{"compound": "hafnium zirconium titanium nitride HfZr2Ti4N7", "space_group": "R3m", "system": "N-site O (site 4 of 7), dopant: O, 4.76%", "method": "BEEF-vdW", "DOS within ~0.4 eV of EF [states/eV per atom]": 0.394}